Formula & Space group & Theory & L* & CIELAB a* (+ red, − green) & CIE b* & CIELAB chroma C* \\
\hline
Nb12PtIn3 & Pmmm & r2SCAN & 83 & 1 & 4 & 4 \\
Hf₂NiAs & P2₁/m, No. 11 & r2SCAN & 71 & 3 & 3 & 4 \\
LaY₂SnC & P4/mmm, No. 123 & r2SCAN & 70 & -2 & 1 & 2 \\
AlB2-type CaGa2 & P6/mmm & r2SCAN & 77 & -1 & 21 & 21 \\